formula & space group & case & functional & volume [Å³/atom] \\
\hline
monoclinic ZrTeSe4 & C2/m, monoclinic & - & r2SCAN+D3(BJ) & 26.8 \\
monoclinic Zn2Sn2As3Sb & C2, monoclinic & - & HSE06 & 27.0 \\
rhombohedral ordered In0.25Ga0.75Sb & R3m, rhombohedral & - & CAM-B3LYP & 30.2 \\
monoclinic PdNb2Te6 & C2/m, monoclinic & - & rVV10 & 28.2 \\
Sr2CaSnSe4 & P2/m & - & WC & 28.1 \\
tetragonal HfTiN2O & I4mm, tetragonal & (110) biaxial strain, ε = +1.6% & PET-OMAD-S (machine-learned potential) & 15.8 \\
Hf2N2S & P63/mmc & - & PBEsol & 13.8 \\
Pb2SnS2Te & P3m1 & - & LDA & 26.4 \\
tetragonal YAg2Si2 & I4/mmm, tetragonal & - & r2SCAN & 18.4 \\
HfRhPdCu & Pmmm & - & LDA & 14.2 \\
trigonal ordered CdS0.25Te0.75 & P3m1, trigonal & - & MS1 & 32.7 \\
tetragonal CaPt2B2C & I4/mmm, tetragonal & - & PBEsol & 12.7 \\
RbKPb2Sb2 & P4mm & - & vdW-DF2 & 43.6 \\
orthorhombic Be2PN3 & Cmc21, orthorhombic & [001] axis strained uniaxially by +1.5% & r2SCAN & 7.9 \\
Zr8Pt2AgAu & I4/mmm & - & EAM (force field) & 21.4 \\
orthorhombic CaCuGa3 & F222, orthorhombic & - & r2SCAN & 18.3 \\